Relaxed structures from a DFT study of Al(C2H5)3 adsorbed on Al-terminated Al3Ti(110) precovered with 12.9 F per nm²

They can include metastable forms and reference structures, such as a clean host or a free molecule. Learned potentials proposed many of the starting structures, and made any amorphous part.

A slab (Al67C6F18H15Ti18), relaxed in rev-vdW-DF2 with the first 48 atoms held:
124
Lattice="10.842 0 0 -2.7105 12.9145 0 0 0 30" pbc="T T F"
Al 1.355 2.152 6
Al 4.066 2.152 6
Al 6.776 2.152 6
Al 9.487 2.152 6
Al -1.355 6.457 6
Al 1.355 6.457 6
Al 4.066 6.457 6
Al 6.776 6.457 6
Al -1.355 10.762 6
Al 1.355 10.762 6
Al 4.066 10.762 6
Al 6.776 10.762 6
Al 0 0 7.355
Ti 2.711 0 7.355
Al 5.421 0 7.355
Ti 8.132 0 7.355
Ti 0 4.305 7.355
Al 2.71 4.305 7.355
Ti 5.421 4.305 7.355
Al 8.132 4.305 7.355
Al 0 8.61 7.355
Ti 2.711 8.61 7.355
Al 5.421 8.61 7.355
Ti 8.131 8.61 7.355
Al 1.355 2.152 8.71
Al 4.066 2.152 8.71
Al 6.776 2.152 8.71
Al 9.487 2.152 8.71
Al -1.355 6.457 8.71
Al 1.355 6.457 8.71
Al 4.066 6.457 8.71
Al 6.776 6.457 8.71
Al -1.355 10.762 8.71
Al 1.355 10.762 8.71
Al 4.066 10.762 8.71
Al 6.776 10.762 8.71
Ti 0 0 10.066
Al 2.711 0 10.066
Ti 5.421 0 10.066
Al 8.132 0 10.066
Al 0 4.305 10.066
Ti 2.71 4.305 10.066
Al 5.421 4.305 10.066
Ti 8.132 4.305 10.066
Ti 0 8.61 10.066
Al 2.711 8.61 10.066
Ti 5.421 8.61 10.066
Al 8.131 8.61 10.066
Al 6.807 2.141 11.418
Al 1.379 2.186 11.417
Al 4.065 2.159 11.393
Al 1.375 6.457 11.408
Al 6.772 10.739 11.443
Al 1.35 10.794 11.416
Al 9.527 2.118 11.507
Al -1.351 6.444 11.462
Al 4.074 6.416 11.498
Al 6.788 6.46 11.544
Al -1.362 10.81 11.522
Al 4.069 10.757 11.493
Ti 5.489 4.219 12.637
Ti 5.478 12.896 12.64
Al 8.167 4.226 12.731
Ti 0.02 4.323 12.709
Al 5.389 8.51 12.7
Ti 2.754 8.618 12.726
Ti 8.134 8.645 12.723
Al 0.031 0.038 12.827
Ti 2.72 0.071 12.761
Al 5.336 0.085 12.817
Al 2.749 4.335 12.817
Al 0.152 8.591 12.78
F 6.747 0.111 14.049
F -1.145 8.469 14.035
Al 1.349 2.186 14.146
Al 1.301 10.799 14.123
Al 4.067 2.212 14.194
Al 1.454 6.427 14.189
Al 6.959 10.974 14.194
Al 6.512 5.7 14.6
F 7.408 9.294 14.603
Al -1.089 5.675 14.731
Al 3.862 10.05 14.715
Al 6.529 3.044 14.78
Al 9.732 3.021 14.764
Al 3.859 7.406 14.873
F 8.13 6.435 15.131
F 5.418 10.872 15.226
Al -0.8 12.262 15.19
F 8.129 2.274 15.277
F 2.689 2.607 15.415
F 0.052 10.626 15.496
F 2.656 11.125 15.487
F 0.044 1.937 15.626
F 5.34 1.988 15.642
F 0.115 6.702 15.575
F 5.407 6.737 15.585
F 2.718 6.253 15.65
F 8.174 11.412 15.675
F 6.675 4.416 15.989
F 9.569 4.365 16.04
F 3.988 8.808 16.083
H 8.638 0.213 16.722
H 1.918 1.034 16.903
H 1.437 12.758 16.913
H 7.918 8.394 16.969
C -0.731 12.899 17.242
H -0.635 9.42 17.476
Al -2.298 11.389 17.543
C 0.707 12.598 17.72
C 8.903 0.372 17.778
H 9.539 1.269 17.819
C 8.289 8.529 17.997
C -1.52 9.673 18.08
H 0.819 11.557 18.051
H 1.351 0.131 18.161
H 7.967 0.613 18.307
H 8.72 7.564 18.313
H 6.199 11.197 18.367
C 6.896 12.058 18.373
H 3.71 0.347 18.548
H 7.413 8.716 18.637
H -1.155 9.764 19.121
H 7.106 12.228 19.447

A slab (Al67C6F18H15Ti18), relaxed in rev-vdW-DF2 with the first 48 atoms held:
124
Lattice="10.842 0 0 -2.7105 12.9145 0 0 0 30" pbc="T T F"
Al 1.355 2.152 6
Al 4.066 2.152 6
Al 6.776 2.152 6
Al 9.487 2.152 6
Al -1.355 6.457 6
Al 1.355 6.457 6
Al 4.066 6.457 6
Al 6.776 6.457 6
Al -1.355 10.762 6
Al 1.355 10.762 6
Al 4.066 10.762 6
Al 6.776 10.762 6
Al 0 0 7.355
Ti 2.71 0 7.355
Al 5.421 0 7.355
Ti 8.132 0 7.355
Ti 0 4.305 7.355
Al 2.71 4.305 7.355
Ti 5.421 4.305 7.355
Al 8.132 4.305 7.355
Al 0 8.61 7.355
Ti 2.71 8.61 7.355
Al 5.421 8.61 7.355
Ti 8.132 8.61 7.355
Al 1.355 2.152 8.71
Al 4.066 2.152 8.71
Al 6.776 2.152 8.71
Al 9.487 2.152 8.71
Al -1.355 6.457 8.71
Al 1.355 6.457 8.71
Al 4.066 6.457 8.71
Al 6.776 6.457 8.71
Al -1.355 10.762 8.71
Al 1.355 10.762 8.71
Al 4.066 10.762 8.71
Al 6.776 10.762 8.71
Ti 0 0 10.066
Al 2.71 0 10.066
Ti 5.421 0 10.066
Al 8.132 0 10.066
Al 0 4.305 10.066
Ti 2.71 4.305 10.066
Al 5.421 4.305 10.066
Ti 8.132 4.305 10.066
Ti 0 8.61 10.066
Al 2.71 8.61 10.066
Ti 5.421 8.61 10.066
Al 8.132 8.61 10.066
Al 6.807 2.141 11.418
Al 1.379 2.186 11.417
Al 4.066 2.159 11.393
Al 1.376 6.457 11.408
Al 6.772 10.739 11.443
Al 1.35 10.794 11.416
Al 9.527 2.118 11.507
Al -1.351 6.444 11.462
Al 4.074 6.416 11.498
Al 6.789 6.46 11.544
Al -1.362 10.81 11.522
Al 4.069 10.758 11.493
Ti 5.489 4.219 12.637
Ti 5.478 12.896 12.64
Al 8.167 4.226 12.732
Ti 0.02 4.323 12.71
Al 5.389 8.51 12.7
Ti 2.755 8.618 12.726
Ti 8.134 8.645 12.723
Al 0.031 0.038 12.827
Ti 2.72 0.072 12.761
Al 5.337 0.085 12.817
Al 2.749 4.334 12.818
Al 0.152 8.591 12.78
F 6.748 0.112 14.049
F -1.144 8.47 14.035
Al 1.35 2.185 14.147
Al 1.304 10.799 14.122
Al 4.067 2.211 14.194
Al 1.454 6.427 14.189
Al 6.959 10.971 14.192
Al 6.513 5.7 14.6
F 7.407 9.291 14.604
Al -1.089 5.675 14.732
Al 3.863 10.05 14.715
Al 6.529 3.044 14.781
Al 9.732 3.021 14.765
Al 3.859 7.406 14.874
F 8.13 6.436 15.132
F 5.419 10.871 15.226
Al -0.8 12.259 15.19
F 8.129 2.275 15.278
F 2.69 2.605 15.416
F 0.054 10.624 15.493
F 2.657 11.125 15.487
F 0.045 1.937 15.627
F 5.34 1.988 15.643
F 0.116 6.702 15.575
F 5.408 6.737 15.585
F 2.718 6.253 15.651
F 8.175 11.409 15.67
F 6.675 4.417 15.989
F 9.569 4.366 16.04
F 3.989 8.808 16.083
H 8.649 0.21 16.718
H 1.914 1.024 16.908
H 1.436 12.756 16.916
H 7.855 8.39 17.008
C -0.733 12.888 17.244
H -0.664 9.384 17.429
Al -2.298 11.374 17.538
C 0.706 12.588 17.721
C 8.91 0.361 17.776
H 9.55 1.256 17.826
C 8.267 8.521 18.021
H 0.82 11.545 18.044
C -1.524 9.651 18.063
H 1.348 0.116 18.163
H 7.972 0.604 18.302
H 8.697 7.551 18.322
H 6.196 11.183 18.351
C 6.895 12.041 18.367
H 3.706 0.331 18.554
H 7.419 8.721 18.694
H -1.122 9.742 19.09
H 7.1 12.203 19.443

A slab (Al66F18Ti18), relaxed in rev-vdW-DF2 with the first 48 atoms held:
102
Lattice="10.842 0 0 -2.7105 12.9145 0 0 0 30" pbc="T T F"
Al 1.355 2.152 6
Al 4.066 2.152 6
Al 6.776 2.152 6
Al 9.487 2.152 6
Al -1.355 6.457 6
Al 1.355 6.457 6
Al 4.066 6.457 6
Al 6.776 6.457 6
Al -1.355 10.762 6
Al 1.355 10.762 6
Al 4.066 10.762 6
Al 6.776 10.762 6
Al 0 0 7.355
Ti 2.711 0 7.355
Al 5.421 0 7.355
Ti 8.132 0 7.355
Ti 0 4.305 7.355
Al 2.71 4.305 7.355
Ti 5.421 4.305 7.355
Al 8.132 4.305 7.355
Al 0 8.61 7.355
Ti 2.711 8.61 7.355
Al 5.421 8.61 7.355
Ti 8.131 8.61 7.355
Al 1.355 2.152 8.71
Al 4.066 2.152 8.71
Al 6.776 2.152 8.71
Al 9.487 2.152 8.71
Al -1.355 6.457 8.71
Al 1.355 6.457 8.71
Al 4.066 6.457 8.71
Al 6.776 6.457 8.71
Al -1.355 10.762 8.71
Al 1.355 10.762 8.71
Al 4.066 10.762 8.71
Al 6.776 10.762 8.71
Ti 0 0 10.066
Al 2.711 0 10.066
Ti 5.421 0 10.066
Al 8.132 0 10.066
Al 0 4.305 10.066
Ti 2.71 4.305 10.066
Al 5.421 4.305 10.066
Ti 8.132 4.305 10.066
Ti 0 8.61 10.066
Al 2.711 8.61 10.066
Ti 5.421 8.61 10.066
Al 8.131 8.61 10.066
Al 6.801 2.139 11.415
Al 1.379 2.192 11.43
Al 4.066 2.157 11.392
Al 1.375 6.455 11.413
Al 1.354 10.789 11.417
Al 9.516 2.129 11.486
Al -1.35 6.444 11.475
Al 4.07 6.412 11.512
Al 6.772 10.747 11.454
Al -1.366 10.806 11.511
Al 4.069 10.758 11.487
Al 6.788 6.46 11.556
Ti 5.492 4.211 12.64
Ti 5.466 12.894 12.634
Ti 2.717 0.056 12.715
Al 8.172 4.213 12.736
Ti 0.023 4.305 12.716
Al 5.382 8.516 12.705
Ti 2.754 8.635 12.741
Ti 8.129 8.656 12.721
Al -0.008 0.069 12.755
Al 5.333 0.068 12.809
Al 2.746 4.309 12.834
Al 0.153 8.6 12.792
F 6.74 0.102 14.043
F -1.153 8.526 14.043
Al 1.365 2.078 14.205
Al 4.092 2.202 14.195
Al 1.458 6.42 14.186
Al 1.327 10.808 14.171
Al 6.957 11.056 14.293
Al 6.519 5.698 14.601
F 7.368 9.343 14.575
Al -1.091 5.658 14.732
Al 6.556 3.033 14.785
Al 9.753 2.997 14.784
Al 3.867 10.07 14.75
Al -1.031 11.954 14.782
Al 3.858 7.417 14.882
F 8.136 6.435 15.132
F 8.147 2.253 15.298
F 5.405 10.917 15.278
F 2.715 2.492 15.424
F 2.643 11.138 15.526
F 0.056 1.895 15.64
F 5.364 1.97 15.623
F 2.718 6.255 15.645
F 0.114 6.701 15.552
F 5.406 6.732 15.577
F 0.015 10.697 15.579
F 8.246 11.496 15.598
F 6.686 4.413 15.984
F 9.581 4.355 16.043
F 3.996 8.81 16.094
